Calculated properties

Within LC-ωPBE + transition-state theory with a kT/h prefactor, a Si dangling bond (backed by two Si and one O) near the interface of HfO2/SiO2 on Si(001) (model 2) (0.5 Å into the Si from interface 1, the upper (001) face of Si against SiO2, total charge 0, reaction: Si• + NH3 → Si-NH2 + H) (remark: one path at one site in one model; the bonds that change differ from those named; the released atom ends up bonded, not free; not checked against measurements) is found to have a log10 of the ZPE-corrected reverse rate constant in s⁻¹ at 125 °C of -8.0 and a log10 of the ZPE-corrected reverse rate constant in s⁻¹ at 400 °C of 0.7. near-interfacial oxygen vacancy in the HfO2/Ge(001) system (1.2 Å into the amorphous HfO2 from interface 1, the upper (001) face of Ge against HfO2, total charge +1, reaction: H in the O vacancy → the vacancy + H on a nearby anion) was studied in HISS + transition-state theory with a kT/h prefactor (remark: one path at one site in one model; the products have a lower arrangement; not checked against measurements), where its log10 of the ZPE-corrected reverse rate constant in s⁻¹ at 125 °C equals 7.6 and its log10 of the ZPE-corrected reverse rate constant in s⁻¹ at 400 °C equals 10.0. a regular Si-Ge bond near the interface of SiO2 on Ge(001) (0.2 Å into the amorphous SiO2 from interface 2, total charge 0, reaction: Si-Ge + HF → Si-F + H-Ge) was studied in r2SCAN+rVV10 + transition-state theory with a kT/h prefactor (remark: one path at one site in one model; an end point may not be fully relaxed; not checked against measurements), where its log10 of the ZPE-corrected reverse rate constant in s⁻¹ at 125 °C equals -8.4 and its log10 of the ZPE-corrected reverse rate constant in s⁻¹ at 400 °C equals 0.5. Within HISS + transition-state theory with a kT/h prefactor, an As dangling bond (back-bonded to two Ga) near the Al2O3/As-terminated GaAs(001) interface (0.7 Å into the GaAs from interface 1, the upper As-terminated (001) face of GaAs against Al2O3, total charge 0, reaction: As-H → bare As + H on a nearby anion) (remark: one path at one site in one model; the atom ends bonded to another, not bare; not checked against measurements) is found to have a log10 of the ZPE-corrected reverse rate constant in s⁻¹ at 125 °C of 10.0 and a log10 of the ZPE-corrected reverse rate constant in s⁻¹ at 400 °C of 11.4. Within r2SCAN + transition-state theory with a kT/h prefactor, an N vacancy near the SiO2/GaN interface, polar faces of GaN (3.9 Å into the GaN from interface 1, the Ga face, (0001), of GaN against SiO2, total charge +1, reaction: the N vacancy + H2 → 2 H on its cations) (remark: one path at one site in one model; the H2 is bound to the site; the products have a lower arrangement; not checked against measurements) is found to have a log10 of the ZPE-corrected reverse rate constant in s⁻¹ at 125 °C of -11.2 and a log10 of the ZPE-corrected reverse rate constant in s⁻¹ at 400 °C of -1.1. an O vacancy near the SiO2/Al0.25Ga0.75N interface, polar faces of Al0.25Ga0.75N (1.4 Å into the amorphous SiO2 from interface 1, the metal face, (0001), of Al0.25Ga0.75N against SiO2, total charge +1, reaction: H in the O vacancy → the vacancy + H on a nearby anion) was studied in HISS + transition-state theory with a kT/h prefactor (remark: one path at one site in one model; the products have a lower arrangement; not checked against measurements), where its log10 of the ZPE-corrected reverse rate constant in s⁻¹ at 125 °C equals -9.8 and its log10 of the ZPE-corrected reverse rate constant in s⁻¹ at 400 °C equals -0.3. a vacant O site near the interface between SiO2 and relaxed Si0.25Ge0.75(001) (0.1 Å into the Si0.25Ge0.75 from interface 1, total charge 0, reaction: Si-Si + HF → Si-F + H-Si) was studied in r2SCAN + transition-state theory with a kT/h prefactor (remark: one path at one site in one model; an end point may not be fully relaxed; the path dips below its end; not checked against measurements), where its log10 of the ZPE-corrected reverse rate constant in s⁻¹ at 125 °C equals -7.8 and its log10 of the ZPE-corrected reverse rate constant in s⁻¹ at 400 °C equals 0.9. Within HSE06+D3(BJ) + transition-state theory with a kT/h prefactor, a near-interface Al-O bond in amorphous Al2O3 on 1L MoS2 (2.1 Å into the amorphous Al2O3 from interface 1, total charge 0, reaction: Al-O + H2 → Al-H + H-O) (remark: one path at one site in one model; may include a change elsewhere in the stack; the end differs between HSE06 and r2SCAN; not checked against measurements) is found to have a log10 of the ZPE-corrected reverse rate constant in s⁻¹ at 125 °C of -4.2 and a log10 of the ZPE-corrected reverse rate constant in s⁻¹ at 400 °C of 3.0. A Si dangling bond (backed by two Si and one Ge, a centre of the Pb family) near the interface of SiO2 on Si0.5Ge0.5(001) strained to Si (0.9 Å into the Si0.5Ge0.5 from interface 1, total charge 0, reaction: Si• + HCl → Si-Cl + H) was studied in r2SCAN+rVV10 + transition-state theory with a kT/h prefactor (remark: one path at one site in one model; a route with other bond changes is lower; the released atom ends up bonded, not free; the products have a lower arrangement; not checked against measurements), where its log10 of the ZPE-corrected reverse rate constant in s⁻¹ at 125 °C equals 2.1 and its log10 of the ZPE-corrected reverse rate constant in s⁻¹ at 400 °C equals 6.8. near-interfacial oxygen vacancy in the GeO2/Ge(001) system (2.1 Å into the amorphous GeO2 from interface 1, total charge 0, reaction: Ge-Ge + HF → Ge-F + H-Ge) was studied in HISS + transition-state theory with a kT/h prefactor (remark: one path at one site in one model; not checked against measurements), where its log10 of the ZPE-corrected reverse rate constant in s⁻¹ at 125 °C equals -8.1 and its log10 of the ZPE-corrected reverse rate constant in s⁻¹ at 400 °C equals 0.7. Within HISS + transition-state theory with a kT/h prefactor, Si dangling-bond defect of the Si_2O≡Si type near the interface of Al2O3 on Si(001) (0.6 Å into the Si from interface 2, the lower (001) face of Si against Al2O3, total charge 0, reaction: Si• + HCl → Si-Cl + H) (remark: one path at one site in one model; the released atom ends up bonded, not free; an end point may not be fully relaxed; more than one step, with one saddle converged; not checked against measurements) is found to have a log10 of the ZPE-corrected reverse rate constant in s⁻¹ at 125 °C of -4.5 and a log10 of the ZPE-corrected reverse rate constant in s⁻¹ at 400 °C of 2.8. Within HSE06 + transition-state theory with a kT/h prefactor, a vacant O site near the interface of orthorhombic-phase Hf0.5Zr0.5O2(100) on amorphous SiO2 (1.8 Å into the orthorhombic Hf0.5Zr0.5O2 from interface 1, total charge +2, reaction: H in the O vacancy + H on a nearby anion → the vacancy + H2) (remark: one path at one site in one model; the vacancy has moved by the end; may include a change elsewhere in the stack; not checked against measurements) is found to have a log10 of the ZPE-corrected reverse rate constant in s⁻¹ at 125 °C of -28.0 and a log10 of the ZPE-corrected reverse rate constant in s⁻¹ at 400 °C of -11.1. a Ga dangling bond (backed by three N) near the interface of HfO2 on GaN(0001) (0.7 Å into the GaN from interface 1, the Ga face, (0001), of GaN against HfO2, total charge 0, reaction: Ga• + NH3 → Ga-NH2 + H) was studied in RPBE + transition-state theory with a kT/h prefactor (remark: one path at one site in one model; the released atom ends up bonded, not free; the products have a lower arrangement; the end differs between HSE06 and r2SCAN; not checked against measurements), where its log10 of the ZPE-corrected reverse rate constant in s⁻¹ at 125 °C equals 8.2 and its log10 of the ZPE-corrected reverse rate constant in s⁻¹ at 400 °C equals 10.4. Si dangling-bond defect of the Si_2O≡Si type near the interface of HfO2 on Si(001) (0.4 Å into the Si from interface 1, the upper (001) face of Si against HfO2, total charge 0, reaction: Si• + NH3 → Si-NH2 + H) was studied in r2SCAN + transition-state theory with a kT/h prefactor (remark: one path at one site in one model; the bonds that change differ from those named; the released atom ends up bonded, not free; the products have a lower arrangement; not checked against measurements), where its log10 of the ZPE-corrected reverse rate constant in s⁻¹ at 125 °C equals 8.2 and its log10 of the ZPE-corrected reverse rate constant in s⁻¹ at 400 °C equals 10.3. a regular O atom near the interface of amorphous SiO2 on rutile SnO2(101) (3.7 Å into the amorphous SiO2 from interface 1, total charge +1, reaction: O-H → H on another O, sought towards the channel's middle) was studied in HISS + transition-state theory with a kT/h prefactor (remark: one path at one site in one model; a higher saddle may be missing; not checked against measurements), where its log10 of the ZPE-corrected reverse rate constant in s⁻¹ at 125 °C equals -2.0 and its log10 of the ZPE-corrected reverse rate constant in s⁻¹ at 400 °C equals 4.3. Within RPBE + transition-state theory with a kT/h prefactor, an O vacancy near the interface of amorphous Al2O3 on amorphous SiO2 (6.1 Å into the amorphous SiO2 from interface 1, total charge 0, reaction: among the atoms of Si-Si + HF, a step that breaks F-H and forms Si-H and Si-F) (remark: one path at one site in one model; a more direct path may be much lower; may include a change elsewhere in the stack; not checked against measurements) is found to have a log10 of the ZPE-corrected reverse rate constant in s⁻¹ at 125 °C of -36.4 and a log10 of the ZPE-corrected reverse rate constant in s⁻¹ at 400 °C of -16.0. Within HISS + transition-state theory with a kT/h prefactor, a Si dangling bond backed by two Si and one Ge near the SiO2/Si0.75Ge0.25(110) interface, with the Si0.75Ge0.25 strained to Si (0.8 Å into the Si0.75Ge0.25 from interface 2, total charge 0, reaction: Si• + H2O → Si-OH + H) (remark: one path at one site in one model; the bonds that change differ from those named; the released atom ends up bonded, not free; an end point may not be fully relaxed; not checked against measurements) is found to have a log10 of the ZPE-corrected reverse rate constant in s⁻¹ at 125 °C of 7.1 and a log10 of the ZPE-corrected reverse rate constant in s⁻¹ at 400 °C of 9.7. an O vacancy near the interface of amorphous SiO2 on monolayer MoS2 (8.0 Å into the amorphous SiO2 from interface 1, total charge +1, reaction: Si-H-Si → Si-Si + H on a nearby anion) was studied in HISS + transition-state theory with a kT/h prefactor (remark: one path at one site in one model; may include a change elsewhere in the stack; the products have a lower arrangement; not checked against measurements), where its log10 of the ZPE-corrected reverse rate constant in s⁻¹ at 125 °C equals -8.9 and its log10 of the ZPE-corrected reverse rate constant in s⁻¹ at 400 °C equals 0.2. a Si dangling bond (backed by three O) near the interface of SiO2 on Si(110) (4.3 Å into the amorphous SiO2 from interface 2, total charge 0, reaction: Si-H + H2O → Si-OH + H2) was studied in RPBE + transition-state theory with a kT/h prefactor (remark: one path at one site in one model; may include a change elsewhere in the stack; not checked against measurements), where its log10 of the ZPE-corrected reverse rate constant in s⁻¹ at 125 °C equals -12.7 and its log10 of the ZPE-corrected reverse rate constant in s⁻¹ at 400 °C equals -2.0. Within r2SCAN + transition-state theory with a kT/h prefactor, a regular Si-O bond near the interface of SiO2 on 4H-SiC(11-20) (0.2 Å into the 4H-SiC from interface 1, total charge 0, reaction: Si-O + H2O → Si-OH + H-O) (remark: one path at one site in one model; may include a change elsewhere in the stack; the products have a lower arrangement; not checked against measurements) is found to have a log10 of the ZPE-corrected reverse rate constant in s⁻¹ at 125 °C of -5.3 and a log10 of the ZPE-corrected reverse rate constant in s⁻¹ at 400 °C of 2.4. oxygen vacancy near the a-HfO2/a-SiO2 interface (model 2) (2.6 Å into the amorphous HfO2 from interface 1, total charge 0, reaction: the O vacancy + H2 → 2 H on its cations) was studied in HISS + transition-state theory with a kT/h prefactor (remark: one path at one site in one model; the products have a lower arrangement; not checked against measurements), where its log10 of the ZPE-corrected reverse rate constant in s⁻¹ at 125 °C equals -19.9 and its log10 of the ZPE-corrected reverse rate constant in s⁻¹ at 400 °C equals -6.2. regular network O atom close to the interface in model 2 of amorphous SiO2 on amorphous InGaZnO4 (2.9 Å into the amorphous SiO2 from interface 1, total charge +1, reaction: O-H → H on another O, sought towards the channel's middle) was studied in HISS + transition-state theory with a kT/h prefactor (remark: one path at one site in one model; only one step of a longer route, starting from an intermediate; not checked against measurements), where its log10 of the ZPE-corrected reverse rate constant in s⁻¹ at 125 °C equals -11.9 and its log10 of the ZPE-corrected reverse rate constant in s⁻¹ at 400 °C equals -1.5.